diamond cubic Si, interstitial iron atom (Feᵢ), charge 0, spin 1, about Td symmetry, nucleus: Si with 4 Si at 2.36 Å, 5.94 Å from the atom with the most spin, mean of 12 alike | PBEsol on HSE06 geometries | net spin on the atom (in its Voronoi cell): 0.002 electrons
4H-CSi, arsenic substituting for silicon next to an interstitial nitrogen atom (As_Si–Nᵢ), 4H polytype, charge +1, spin 1/2, on the quasi-cubic site of Si, about C1 symmetry, nucleus: Si with 4 C at 1.80 to 1.88 Å, 1.8 Å from the atom with the most spin | PBEsol on HSE06 geometries | net spin on the atom (in its Voronoi cell): 0.011 electrons